Compound; Symmetry; Case; Method; Remark; Ionization energy [eV]
monoclinic ordered InTe₀.₂₅S₀.₂₅Se₀.₅; Cm; freestanding sheet, 1 monolayer; PBE+D4; doubtful; 5.93
CrCl3; -; sheet; DFT-PBE; -; 6.55
monoclinic aluminum niobate (100); -; 17.4 Å thick film; DFT-PBEsol; -; 7.68
monoclinic ordered SnS₁.₅Se₀.₅; Cm; freestanding sheet, 1 monolayer; DFT (LDA); doubtful; 6.65